[HSE06 hybrid DFT] O vacancy with added H and F near the interface of SiO2 on the polar faces of 4H-SiC, in a-SiO2 0.9 Å from interface 1, the Si-face 4H-SiC(0001)/a-SiO2 interface (remark: one site in one model): total spin moment in charge state +2 = 0.00 Bohr magnetons